formula; symmetry; method; result; measured
Fe₂Pt₃Ni₃; No. 99; PBE; magnetic moment 1.16 μB per atom; -
2H-SnS2; P-3m1; PBE+D3(BJ); computed band gap 1.22 eV; band gap = 2.3 eV (hexagonal)